Mo (bcc) sigma-5 (310)[001] symmetric tilt boundary containing Ir, most stable interstitial site, one solute atom per 0.78 nm² by r2SCAN (remark: this method missed its lab check) => energy of the segregated solute minus that of the solute on a substitutional site in bulk Mo 0.73 eV